Cu3Si (Pmmn, orthorhombic) by SG4 (remark: doubtful: it includes the strain energy of another functional's geometry) -> formation energy -0.15 eV atom⁻¹ [expt.: Cu3Si (phase not stated): formation enthalpy -13.6 kJ/mol]
BaSrMg4Cu2In2 (P4mm), 1 + 1 superlattice by r2SCAN (remark: doubtful: it includes the strain energy of another functional's geometry) -> formation energy -0.18 eV atom⁻¹
MoPd4Pt4W (P2_1/m, monoclinic), (2,2) superlattice by PBEsol -> formation energy -0.24 eV atom⁻¹
Co3PtSi4Zr2 (P-4m2, tetragonal) by SCAN (remark: doubtful: it includes the strain energy of another functional's geometry) -> formation energy -0.89 eV atom⁻¹
AgCdCuSe4Sn (I-4, tetragonal) by LDA -> formation energy -0.29 eV atom⁻¹
Sc2Pt2Pd2ZnCd (P-4m2), 2 + 2 superlattice by MACE-MPA-0 (machine-learned potential) -> formation energy -0.86 eV atom⁻¹
CNO2Ti4 (P4/mmm, tetragonal), (2,2) superlattice by rMS-RPBEl -> formation energy -1.76 eV atom⁻¹
PbCu2O3 (Pmmn) by LDA (remark: doubtful: it includes the strain energy of another functional's geometry) -> formation energy -0.80 eV atom⁻¹
AgAuBa2In (Pmmm, orthorhombic), (1,1) superlattice by PET-MAD-S 1.6 (machine-learned potential) -> formation energy -0.57 eV atom⁻¹
Cu2InNi2Sb (P-4m2, tetragonal), (2,2) superlattice by LAK (remark: doubtful: it includes the strain energy of another functional's geometry) -> formation energy 0.15 eV atom⁻¹
GaOPZn (Pmc2_1, orthorhombic) by MACE-MPA-0 (machine-learned potential) -> formation energy -0.89 eV atom⁻¹
Ir2Ni3 (I4/mmm) by r2SCAN (remark: doubtful: it includes the strain energy of another functional's geometry) -> formation energy 0.07 eV atom⁻¹
HfInZr6 (P-6m2, hexagonal) by HSE06 (remark: doubtful: it includes the strain energy of another functional's geometry) -> formation energy -0.10 eV atom⁻¹
Mg2Y3Zn (P-3m1, trigonal) by WC (remark: doubtful: it includes the strain energy of another functional's geometry) -> formation energy -0.15 eV atom⁻¹
AgAuGa2S4 (I-4, tetragonal), (1,1) superlattice by PET-MAD-S 1.6 (machine-learned potential) -> formation energy -0.56 eV atom⁻¹
AgAuAl2S4 (P3m1), 3 + 3 superlattice by HSE06 -> formation energy -0.75 eV atom⁻¹
Hf8MoV (P2/m, monoclinic), (1,1) superlattice by AM05 (remark: doubtful: it includes the strain energy of another functional's geometry) -> formation energy 0.10 eV atom⁻¹
NbTa (R-3m, rhombohedral) by r2SCAN -> formation energy 0.11 eV atom⁻¹
β-C2CuRb by PET-MAD-S 1.6+D3(BJ) (machine-learned potential) -> formation energy 0.24 eV atom⁻¹
CoNiSi2V2 (P-6m2, hexagonal), (1,1) superlattice by HSE06 (remark: doubtful: it includes the strain energy of another functional's geometry) -> formation energy -0.44 eV atom⁻¹
Mn3RhTi2Zr2 (P4mm, tetragonal), (2,2) superlattice by LAK (remark: doubtful: it includes the strain energy of another functional's geometry) -> formation energy -0.21 eV atom⁻¹
CsFrH2Pt (P4/nmm, tetragonal), (4,4) superlattice by PBEsol -> formation energy -0.27 eV atom⁻¹
AuCs2CuTe2 (C2/m, monoclinic) by HSE06 -> formation energy -0.79 eV atom⁻¹
Cd5Y (Cmmm, orthorhombic) by vdW-DF-cx (remark: doubtful: it includes the strain energy of another functional's geometry) -> formation energy -0.22 eV atom⁻¹